Computed values

Task: estimate the r2SCAN result for orthorhombic Ga1 Hf1 V1 Zn1 (#22).
Answer: atomic volume 15.7 Å3/atom